According to r²SCAN+U and HSE06, SrCoSbO5 in C2/c has a low-frequency dielectric constant of 17.1.
According to r²SCAN, CuMg30AlO32 in P4/mmm (absolute temperature 600 K) has a frequency below which phonons contribute 50% of κ_L in 100 nm grains of 178 cm⁻¹ and a frequency below which phonons contribute 90% of κ_L in 100 nm grains of 407 cm⁻¹.
According to r²SCAN+rVV10, Cs3Sc2Cl9 in R-3c has a F_vib(50 K) of 26 meV per atom, a F_vib(100 K) of 20 meV per atom, a F_vib(200 K) of -5 meV per atom, a F_vib(298 K) of -42 meV per atom, a F_vib(600 K) of -196 meV per atom and a F_vib(1000 K) of -459 meV per atom.
According to r²SCAN, Ba2BiCmO6 in P21/c has a rms displacement at 298 K (Cm, a) of 0.066 Å, a rms displacement at 298 K (Cm, b) of 0.067 Å, an rms vibrational amplitude of curium parallel to c at 298 K of 0.067 Å, an rms displacement u_rms of O along [100] at T = 298 K of 0.110 Å, a root-mean-square displacement of oxygen atoms along b at 298 K of 0.123 Å and a root-mean-square displacement of oxygen along the c axis at 298 K of 0.110 Å.
At the r²SCAN+SOC level, p-type carriers in Mg3ZnO4 in R-3m shows an absolute Seebeck coefficient S(T = 900 K) at doping level N = 1e+18 cm⁻³ of 841 uV/K, an absolute Seebeck coefficient S(T = 900 K) at doping level N = 1e+19 cm⁻³ of 642 uV/K, an absolute Seebeck coefficient S(T = 900 K) at doping level N = 1e+20 cm⁻³ of 445 uV/K and an absolute Seebeck coefficient S(T = 900 K) at doping level N = 1e+21 cm⁻³ of 253 uV/K.
According to HSE06+SOC, p-type carriers in MgCdSeS in R3m has a (S²σ/τ)_max at T = 300 K of 5.7 ×10¹⁰ W/(m K² s), a (S²σ/τ)_max at T = 600 K of 16 ×10¹⁰ W/(m K² s) and a (S²σ/τ)_max at T = 900 K of 30 ×10¹⁰ W/(m K² s).
At the r²SCAN level, LaTiSbO6 in P312 shows a root-mean-square displacement of lanthanum along the c axis at 298 K of 0.068 Å, a root mean square atomic displacement (La, ⊥ c, 298 K) of 0.095 Å, a root-mean-square displacement of titanium along the c axis at 298 K of 0.092 Å, a root mean square atomic displacement (Ti, ⊥ c, 298 K) of 0.068 Å, a root-mean-square displacement of antimony along the c axis at 298 K of 0.074 Å and a root mean square atomic displacement (Sb, ⊥ c, 298 K) of 0.063 Å.
According to r²SCAN, AgCd2GaS4 in I-42m has a maximum longitudinal piezoelectric stress coefficient of 0.34 C m⁻², a maximum longitudinal piezoelectric strain constant of 6.3 pC/N, a largest shear piezoelectric strain coefficient of 12.8 pC/N, a magnitude of d_h of 0.0 pC/N, a maximum longitudinal g coefficient of 74.9 mV m/N and a highest thickness coupling coefficient k_t² of 1.4 %.
At the r²SCAN level, MgGa2SiN4 in I-42m shows a ⟨ħω_LO⟩ of 96 meV.
According to r²SCAN, Ba2LaBiO6 in R-3 has a low-frequency dielectric constant of 26.5.
At the r²SCAN level, BP in R-3m shows a one-dimensional rms displacement of B atoms at 298 K of 0.061 Å and a one-dimensional rms displacement of P atoms at 298 K of 0.053 Å.
At the HSE06+SOC level, negative charge carriers (e⁻) in CaSn5Te6 in C2/m shows an absolute Seebeck coefficient S(T = 900 K) at doping level N = 1e+18 cm⁻³ of -152 uV/K, an absolute Seebeck coefficient S(T = 900 K) at doping level N = 1e+19 cm⁻³ of -405 uV/K, an absolute Seebeck coefficient S(T = 900 K) at doping level N = 1e+20 cm⁻³ of -249 uV/K and an absolute Seebeck coefficient S(T = 900 K) at doping level N = 1e+21 cm⁻³ of -104 uV/K.